r2SCAN meta-GGA gives Ti₅SiSb₂ (Pnma, #62) a ρ_calc of 5.99 g/cm3, an energy above the lowest-energy combination of other phases of 57 meV/atom, a cohesive energy per atom of 4.79 eV/atom and a density of states at the Fermi level of 0.54 per eV per atom.

r2SCAN meta-GGA gives FeCo3 (Fm-3m) a ρ_calc of 8.64 g/cm3, an energy above the lowest-energy combination of other phases of 29 meV/atom, a cohesive energy per atom of 4.79 eV/atom and a density of states at the Fermi level of 0.89 per eV per atom.